Calculated properties

r2SCAN+rVV10//rev-vdW-DF2 run on the reaction Rh(MeCp)* → Rh(cyclo[C(CH2)CHCHCHCH])* + H* on Rh(211) precovered with 5.6 O per nm², 1.07 nm² cell (remark: this method puts whole depositions too far uphill; the search may have missed a lower arrangement of the layer; the slab's lower magnetic state isn't used) finished: reaction energy E_rxn, non-interacting separate adsorbates = -0.23 eV
r2SCAN+rVV10//rev-vdW-DF2 run on dissociation of adsorbed SiH4 into adsorbed SiH3 and H on O-precovered Ru(10-15) (8.9 O atoms per nm²), lateral cell area: 1.35 nm² (remark: not checked against measurements; the layer rearranges into a higher form than its reference, and a lower one may exist; it may split as it lands; the search may have missed a lower arrangement of the layer) finished: reaction energy E_rxn, non-interacting separate adsorbates = -0.97 eV
HSE06-D3(BJ)//r2SCAN+rVV10 run on slab of Ge(100)-(2×1) with one OH and one H bonded to every dimer, OH lining one side of the row and H the other, etch step (*Ge)2(*GeH)Ge(OH) + HBr(g) → (*Ge)2(*GeH)GeBr + H2O(g) (HBr replacing OH), at the Ge whose 1.80 Å bond ruptures, initially bound to O at 1.80 Å and to Ge at 2.44, 2.45 and 2.52 Å, lateral cell area 1.28 nm² (remark: not checked against measurements) finished: overall reaction energy (isolated reactants to isolated products) = -0.93 eV, ΔE (separated reactants → adsorbed products) = -1.50 eV, desorption energy E_des of the volatile product = 0.57 eV
optB88-vdW//rev-vdW-DF2 run on reaction HfH(cyclo[CCHCHCHCH])(NH)* → HfH(NH)* + cyclo[CCHCHCHCH]* on Hf/N-terminated HfN(100) (remark: this method puts whole depositions too far uphill) finished: reaction energy E_rxn, non-interacting separate adsorbates = 1.47 eV